First-principles data

threefold-coordinated As with a dangling bond (bonded to one Al, one Ga and one In) near the interface of Al2O3 on As-terminated (001) In0.5Ga0.5As, 1.1 Å into the In0.5Ga0.5As from interface 1, the upper As-terminated (001) face of In0.5Ga0.5As against Al2O3, total charge -1, reaction: As-H + H in a bond of the channel → bare As + H2 by HISS (remark: one path at one site in one model; the bonds that change differ from those named; the H2 is bound to the site; not checked against measurements) -> energy of the initial state relative to the neutral dangling bond alone, H2 in the gas and an electron at the conduction edge of In0.5Ga0.5As -0.82 eV, energy of the transition state relative to the neutral dangling bond alone, H2 in the gas and an electron at the conduction edge of In0.5Ga0.5As 0.38 eV